| Formula | Space group | Theory | States at the Fermi level per eV per atom of its element (V 3d) | States at the Fermi level per eV per atom of its element (Pd 4d) | States at the Fermi level per eV per atom of its element (Si 3p) |
|---|---|---|---|---|---|
| cubic V6PdSi | Pm-3, no. 200 | DFT-r2SCAN | 1.35 | 0.40 | 0.23 |